DFT results

Crystal & Space group & Case & Functional & Remark & Density of states within about 0.2 eV of the Fermi level [states/eV per atom] \\
\hline
Ba2Ag3In6 & P-62m & (10-10)-oriented surface, film thickness 22.3 Å & HISS & doubtful & 0.329 \\